r2SCAN on r2SCAN+rVV10 geometries run on pristine rhodium (111) substrate, surface Rh atom (bonded to 9 Rh, and to 2 C of the adsorbate; 0.2 Å above the adsorbate-free surface's top heavy atom; one of 2 alike) beside intact adsorbed CoCp2, adsorption density 1.01 nm⁻² (remark: partly dissociated, with a bond stretched by over 18%; includes a rearrangement of the slab) finished: ground-state q_Bader(Rh) = 0.06 e, final-state Bader charge of Rh, including the core-hole charge = -0.06 e